DFT results

compound, symmetry, theory, density-of-states mass of the electrons in HSE06 [mₑ]
MgZrO3, R3c, "HSE06 with spin-orbit coupling where it matters, at 300 K", 6.97